V_O defect in amorphous InGaZnO4 generated with a cooling rate of 3 K/ps; DD-PBE0 (remark: a learned potential made the glass; not checked against measurements; some of its traps are shallow in r2SCAN, and may ionise in a larger cell); standard deviation over samples of the transition level (+2/0, between each charge's most stable site) 0.17 eV